Calculated properties

rutile TiO2 with 1 Nd for Ti and 1 Ta for Ti in 8 formula units, lowest arrangement found, stress-free, space group P1, the ideal rutile cell's axes a ≤ b by r2SCAN+rVV10 (remark: this method missed its lab check; functionals give different forms of the rutile cell; the cell is polar, so this may be a frozen ferroelectric's response; undoped rutile TiO2 comes out much too soft) => soft-mode frequency ωs in the a direction 167 cm-1, wavenumber of the soft transverse optical phonon polarised along b 38 cm-1, wavenumber of the soft transverse optical phonon polarised along c 74 cm-1, fraction of the a-axis ionic permittivity due to the soft mode 0.11, proportion of the ionic dielectric response along b arising from the soft phonon 0.13, soft-mode fraction of the ionic dielectric tensor component ε_ion,cc 0.19
reaction Ru(EtCp)2* + O* → Ru(EtCp)* + cyclo[C(CH2CH3)(O)CHCHCHCH]* on Ru(0001) by harmonic transition-state theory on optB88-vdW//rev-vdW-DF2 (remark: the same calculation in rev-vdW-DF2 missed its lab check on barriers; the path may rise further; only an estimate, as no saddle converged) => log10 of the forward rate constant in site⁻¹ s⁻¹ at 200 °C and unit coverages 1.0, log10 of the forward rate constant in site⁻¹ s⁻¹ at 300 °C and unit coverages 3.0, log10 of the forward rate constant in site⁻¹ s⁻¹ at 400 °C and unit coverages 4.4, 300 °C reverse rate constant per site at unit coverages, log10(k/s⁻¹) -3.9
gaseous ZrF3(OH) by PBE0-D3(BJ) => coordination bond length Zr-F, central atom to ligand 1.901 angstrom, coordination bond length Zr-O, central atom to ligand 1.897 angstrom, IAO partial charge of the central Zr atom 1.90 e, QTAIM charge on the central Zr 2.76 e
Mg-doped tetragonal (P42/nmc) Hf₀.₅Zr₀.₅O₂ with Mg on 3.12% of cation sites and compensating vacancies on 1.56% of O sites, clamped to the polar phase's (111) plane at +2% biaxial strain, in its own lowest orientation, one quasi-random Zr16Hf15MgO63 cell by r2SCAN meta-GGA (remark: the same calculation in r2SCAN+rVV10 missed its lab check; the tetragonal cell is distorted, and is tetragonal only on average) => total energy difference with respect to the Pca2_1 ferroelectric film 14.1 meV per formula unit
pair of neutral Na and As atoms in vacuum, lowest electronic state found, head-on collision, by centre-of-mass energy by scalar-relativistic LDA (remark: not checked against measurements) => distance of closest approach at 1000 eV 0.4474 angstrom, distance of closest approach at 3000 eV 0.2953 angstrom
cubic diamond (C), W_{C} center, in the growth that favours it most, with chemical potentials relative to the elements of -0.46 eV for W and 0.12 eV for C by r2SCAN with HSE06 band edges (remark: not converged with the cell's size; not checked against measurements) => charge-state +1 formation energy (EF at the VB maximum) 12.75 eV, charge-state 0 formation energy (EF at the VB maximum) 14.11 eV, charge-state -1 formation energy (EF at the VB maximum) 18.44 eV, charge-state -2 formation energy (EF at the VB maximum) 24.13 eV, midgap formation energy 14.11 eV
clean Si(001)-2x1, rebonded SB-stepped, reaction SnH4(g) → SnH3* + H* (dissociative adsorption) at two neighbouring rebonded atoms at a step's foot (bare Si and bare Si), 4.73 nm² cell by r2SCAN+rVV10 (remark: a structure isn't fully relaxed; the steps were kept buckled, though a level form with spins is lower in some methods) => ZPE correction to the reaction energy, separated reactants → product 0.08 eV
aqueous conversion of [WO2(C2H4NO2)(OH)(H2O)] (distorted octahedral, singlet, ligand bound by 1 O on N and 1 carbonyl O, protonated at amide N) to [WO2(C2H4NO2)(OH)] (trigonal bipyramidal, singlet, ligand bound by 1 O on N and 1 carbonyl O, protonated at amide N), balanced by liquid water; ligand, in any protonation state: acetohydroxamate by r2SCAN-D4/SMD//B3LYP-D4 with no outer waters (remark: not checked against measurements) => standard Gibbs free energy change at 25 °C 10.4 kJ mol⁻¹
gas-phase reaction Sn(vinyl)4 → SnH(vinyl)3 + C2H2 by PBE0-D3(BJ) (remark: not checked against measurements) => reaction enthalpy at 298 K 176.5 kJ mol⁻¹, ΔS of reaction at T = 298 K and p = 1 bar 134 J/(mol K)
InGaZnO₄ [P2/m], Oᵢ center, Ga and Zn ordered in rows, charge 0, on the O site with 1 Ga at 1.94 Å and 3 In at 2.21 to 2.23 Å by r2SCAN meta-GGA => Bader effective charge of an individual O atom at a distance of 4.7 Å from the defect center -1.31 e, Bader effective charge of an individual O atom at a distance of 4.8 Å from the defect center -1.31 e
the reaction TaNBr3* → TaNBr2* + Br* on N-terminated ε-TaN(10-11) by optB88-vdW//rev-vdW-DF2 (remark: the same calculation in rev-vdW-DF2 missed its lab check; no saddle was found on the path) => energy barrier of the proposed pathway from the adsorbed reactant 0.00 eV
lanthanum-doped HfO₂ in the polar Pca2_1 phase, La on 6.25% of cation sites with compensating V_O on 1.56% of O sites, (001) film at -3% biaxial strain, one quasi-random Hf30La2O63 cell by DFT-LDA (remark: not checked against measurements) => εr^S (static, mean) 21.1, out-of-plane static dielectric constant at fixed strain 23.2, one third of the trace of the optical dielectric tensor 5.19, static dielectric tensor component ε11 at fixed strain, with 1 along the long axis a 18.4, clamped static relative permittivity along b 21.6, static k value along the polar c axis at fixed strain 23.2